Simulation summary

Compound, System, Method, Remark, Result
gas-phase reaction TeEt2 + NH3 → TeEt(NH2) + C2H6, -, PBE0-D3(BJ), -, magnitude of the imaginary frequency at the transition state 1809 1/cm; N-H distance of the breaking bond at the TS 1.290 angstrom; Te-C distance of the breaking bond at the TS 2.756 angstrom; TS C-H bond distance (bond being made) 1.386 angstrom; TS Te-N bond distance (bond being made) 2.269 angstrom
HCO adsorbate on Al-terminated γ-TiAl (110), -, RPBE//rev-vdW-DF2, "the same calculation in rev-vdW-DF2 missed its lab check; some starts fell apart, so it may be short-lived", "ΔEf (vs. CH4(g), H2O(g), H2(g)) 1.69 eV"
"thermal ALD of Mo on Mo(110) from MoF5, then B2H6", "doses: 10 Pa for 2 s then 100 Pa for 10 s, with 5 s purges", a mean-field microkinetic model on rev-vdW-DF2 (worse than guessing on published processes), "this model missed its lab check; no growth of Mo, with solid MoB2 favoured; that may be false, as this functional puts deposition too far uphill; the outcome rests on a by-product's vapour pressure, which is very unsure", net Mo atom uptake per ALD cycle at 100 °C 0.00 atoms/nm²
gas-phase reaction GeH3(OH) → GeH3 + OH, -, CCSD(T)//PBE0-D3(BJ), not checked against measurements, BDE at 298 K 416.5 kJ mol⁻¹